DFT results

Crystal  Space group  Theory  Result
Cd2Ti3O8  C2/m  r2SCAN  average QTAIM charge of Cd 1.40 e; average QTAIM charge of Ti 2.32 e; average QTAIM charge of O -1.22 e
tetragonal FeIr<sub>3</sub>  I4/mmm, tetragonal  r2SCAN  average QTAIM charge of Fe 0.86 e; average QTAIM charge of Ir -0.29 e
LBO (lithium triborate)  Pna2<sub>1</sub>, orthorhombic  r2SCAN  average QTAIM charge of Li 0.91 e; average QTAIM charge of B 2.44 e; average QTAIM charge of O -1.64 e
NiCo3F8  P1  r2SCAN+U  average QTAIM charge of Ni 1.51 e; average QTAIM charge of Co 1.56 e; average QTAIM charge of F -0.77 e
PdRe2O8  P-3  r2SCAN+rVV10  average QTAIM charge of Pd 1.31 e; average QTAIM charge of Re 2.93 e; average QTAIM charge of O -0.90 e
VZn6  Fm-3m  r2SCAN  average QTAIM charge of V 0.82 e; average QTAIM charge of Zn -0.14 e
monoclinic F<sub>12</sub>Fe<sub>3</sub>K<sub>4</sub>  C2/m, monoclinic  r2SCAN+U  average QTAIM charge of K 0.90 e; average QTAIM charge of Fe 1.95 e; average QTAIM charge of F -0.79 e
Y2Au3Si  Pmm2  r2SCAN  average QTAIM charge of Y 1.83 e; average QTAIM charge of Au -1.17 e; average QTAIM charge of Si -0.14 e